Computed values

formula  space group  functional  calculated least direct gap with spin-orbit coupling [eV]
F$_{6}$HfZn  Fm$\bar{3}$m  r2SCAN meta-GGA  7.52